Simulation summary

crystal; system; method; remark; result
GaMe3 adsorbed on amorphous Ta2O5 with 4.7 OH per nm²; coverage 0.79 × 10¹⁴ cm⁻², molecular state; r2SCAN+rVV10; "one small patch, and a learned potential made the glass; the surface is metastable, as it has a lower form"; "net Bader charge on the adsorbate -0.01 e; vacuum level shift on adsorption 0.58 eV"
SiH4 adsorbed on Ni/Si-terminated NiSi(111) precovered with 1.9 dmap per nm²; 1.54 nm² cell, dmap: 1-dimethylamino-2-propoxide; rev-vdW-DF2; "an adsorbed state may be short-lived; the layer has a lower arrangement that the search missed"; "net Bader charge on the adsorbate -0.07 e; work function change on adsorption 0.54 eV; highest harmonic wavenumber of the adsorbate 2112 cm-1"
atomic H adsorbed on Al/Rh-terminated RhAl(110) precovered with 5.9 AlCl per nm²; 1.01 nm² cell; rev-vdW-DF2; -; "net Bader charge on the adsorbate -0.31 e; work function change on adsorption -0.08 eV; highest harmonic wavenumber of the adsorbate 1052 cm-1"
N2O adsorbed on Si(111), with one Cl on each top Si atom; coverage 0.87 per nm², intact; r2SCAN+rVV10; -; "net Bader charge on the adsorbate -0.01 e; vacuum level shift on adsorption 0.01 eV"
SiCl4 adsorbed on Ni-terminated δ-Ni2Si(100) (axes b < a < c) precovered with 5.7 CO per nm²; 1.05 nm² cell; rev-vdW-DF2; -; "net Bader charge on the adsorbate 0.01 e; work function change on adsorption -0.29 eV; highest harmonic wavenumber of the adsorbate 601 cm-1"
SiH3SiH2SiH2 on N(CH3)2-precovered (4.0 nm⁻²) Si-terminated tetragonal MoSi2(112); periodic surface cell of 1.24 square nanometres; rev-vdW-DF2; -; "net Bader charge on the adsorbate -0.11 e; work function change on adsorption 0.32 eV; highest harmonic wavenumber of the adsorbate 2145 cm-1"
ScCp3 adsorbed on Al/Sc-terminated Al3Sc(111) precovered with 2.5 (Cp) per nm²; periodic surface cell of 2.03 square nanometres; rev-vdW-DF2; "the surface itself rearranges; an adsorbed state may be short-lived"; "net Bader charge on the adsorbate -0.17 e; work function change on adsorption -0.64 eV; highest harmonic wavenumber of the adsorbate 3196 cm-1"
Ru(EtCp)2 adsorbed on hydroxylated monoclinic HfO2(001), with 7.6 bridging OH per nm²; coverage 0.95 × 10¹⁴ cm⁻², molecular state; r2SCAN+rVV10; -; "net Bader charge on the adsorbate 0.03 e; vacuum level shift on adsorption -0.50 eV"
MoO2Cl2 on N(CH3)2-covered, Si-terminated Mo3Si(110) (N(CH3)2 coverage 3.7 nm⁻²); periodic surface cell of 1.35 square nanometres; rev-vdW-DF2; "the layer rearranges into a higher form than its reference, and a lower one may exist; the search may have missed a lower arrangement of the layer"; "net Bader charge on the adsorbate -2.65 e; work function change on adsorption 0.61 eV; highest harmonic wavenumber of the adsorbate 631 cm-1"
Al(CH3)2ClF on Al/Ru-terminated RuAl(110); -; rev-vdW-DF2; an adsorbate has partly split; "net Bader charge on the adsorbate -0.61 e; work function change on adsorption (one adsorbate per 1.01 nm²) -0.21 eV; highest harmonic wavenumber of the adsorbate 3015 cm-1"
SiHI2 adsorbed on the Br-precovered Si-terminated C54-TiSi2(111) surface (8.8 Br/nm²); periodic surface cell of 1.36 square nanometres; rev-vdW-DF2; "the surface itself rearranges; the layer rearranges into a lower form than its reference; an adsorbed state may be short-lived; the layer has a lower arrangement that the search missed; the search may have missed a lower arrangement of the layer; may include a further rebuilding of the surface; the layer is metastable"; "net Bader charge on the adsorbate -0.04 e; work function change on adsorption 0.23 eV; highest harmonic wavenumber of the adsorbate 2148 cm-1"
SiHBr* on Si-terminated Mo5Si3(110); -; rev-vdW-DF2; -; "net Bader charge on the adsorbate -0.20 e; work function change on adsorption (one adsorbate per 1.01 nm²) 0.36 eV; highest harmonic wavenumber of the adsorbate 2089 cm-1"
SiH3CH3 on CH3-covered, Si-terminated TaSi2(10-12) (CH3 coverage 7.9 nm⁻²); periodic surface cell of 1.53 square nanometres; rev-vdW-DF2; "the surface itself rearranges; the layer rearranges into a lower form than its reference; an adsorbed state may be short-lived"; "net Bader charge on the adsorbate -0.44 e; work function change on adsorption 0.26 eV; highest harmonic wavenumber of the adsorbate 3036 cm-1"
(CH3)3CNH2 on O-precovered Ru(0001) (9.8 O/nm²); periodic surface cell of 1.02 square nanometres; rev-vdW-DF2; -; "net Bader charge on the adsorbate 0.26 e; work function change on adsorption -1.16 eV; highest harmonic wavenumber of the adsorbate 3337 cm-1"
AlH3(N(CH3)3) adsorbed on Al/Ni-terminated NiAl(110) precovered with 2.4 dmap per nm²; 1.64 nm² cell, dmap: 1-dimethylamino-2-propoxide; rev-vdW-DF2; the layer has a lower arrangement that the search missed; "net Bader charge on the adsorbate 0.37 e; work function change on adsorption 0.14 eV; highest harmonic wavenumber of the adsorbate 3073 cm-1"
Zr(CH2)(CH3)Cp2 adsorbed on Al-terminated D023-ZrAl3(110); -; rev-vdW-DF2; -; "net Bader charge on the adsorbate -0.93 e; work function change on adsorption (one adsorbate per 2.45 nm²) -0.49 eV; highest harmonic wavenumber of the adsorbate 3156 cm-1"